First-principles data

We ran HISS on V_O near the a-HfO2/a-InGa3Zn2O8 interface (0.2 Å into the amorphous HfO2 from interface 1, total charge 0, reaction: the O vacancy + H2 → 2 H on its cations) (remark: one path at one site in one model; may include a change elsewhere in the stack; not checked against measurements) and found that its energy at the top of the minimum-energy path relative to the unreacted neutral site and isolated H2 is 1.49 eV. When an O vacancy near the interface of amorphous Al2O3 on amorphous InGa3Zn2O8 (0.7 Å into the amorphous Al2O3 from interface 1, total charge 0, reaction: the O vacancy + H2 → 2 H on its cations) is calculated with RPBE (remark: one path at one site in one model; not checked against measurements), the energy at the top of the minimum-energy path relative to the unreacted neutral site and isolated H2 is 1.73 eV and the E_FS − E(site⁰) − E(H2, gas) is -0.19 eV. When regular gallium-oxygen bond near the interface of amorphous HfO2 on amorphous InGaZnO4 (1.4 Å into the amorphous InGaZnO4 from interface 2, total charge 0, reaction: among the atoms of Ga-O + H2, a step that breaks Ga-O and H-H and forms Ga-O, In-H, Zn-O and O-H) is calculated with RPBE (remark: one path at one site in one model; a more direct path may be much lower; not checked against measurements), the energy at the top of the minimum-energy path relative to the unreacted neutral site and isolated H2 is 2.84 eV. When a regular Si-N bond near the interface of nitrided SiO2 on the polar faces of 4H-SiC (0.3 Å into the amorphous SiO2 from interface 1, the Si face, (0001), of 4H-SiC against nitrided SiO2, total charge 0, reaction: Si-N + H2 → Si-H + H-N) is calculated with RPBE (remark: one path at one site in one model; more than one step, with one saddle converged; not checked against measurements), the energy at the top of the minimum-energy path relative to the unreacted neutral site and isolated H2 is 2.63 eV. When an O vacancy near the interface of amorphous HfO2 on amorphous In2O3 (6.5 Å into the amorphous In2O3 from interface 1, total charge 0, reaction: the O vacancy + H2 → 2 H on its cations) is calculated with r²SCAN (remark: one path at one site in one model; more than one step, with one saddle converged; not checked against measurements), the energy at the top of the minimum-energy path relative to the unreacted neutral site and isolated H2 is 1.18 eV. When oxygen vacancy near the a-SiO2/a-InGaZnO4 interface (model 2) (1.3 Å into the amorphous InGaZnO4 from interface 2, total charge 0, reaction: the O vacancy + H2 → 2 H on its cations) is calculated with RPBE (remark: one path at one site in one model; an end point may not be fully relaxed; more than one step, with one saddle converged; not checked against measurements), the energy at the top of the minimum-energy path relative to the unreacted neutral site and isolated H2 is 2.13 eV. We ran HSE06 on a regular Si-O bond near the interface of monoclinic HfO2(001) on amorphous SiO2 (0.6 Å into the amorphous SiO2 from interface 1, total charge 0, reaction: Si-O + H2 → Si-H + H-O) (remark: one path at one site in one model; the bonds that change differ from those named; may include a change elsewhere in the stack; more than one step, with one saddle converged; not checked against measurements) and found that its energy at the top of the minimum-energy path relative to the unreacted neutral site and isolated H2 is 2.31 eV. We ran RPBE on regular aluminum-oxygen bond near the interface of amorphous Al2O3 on amorphous InGaZn4O7 (2.9 Å into the amorphous Al2O3 from interface 1, total charge 0, reaction: Al-O + H2 → Al-H + H-O) (remark: one path at one site in one model; not checked against measurements) and found that its energy at the top of the minimum-energy path relative to the unreacted neutral site and isolated H2 is 1.82 eV and its E_FS − E(site⁰) − E(H2, gas) is 1.68 eV.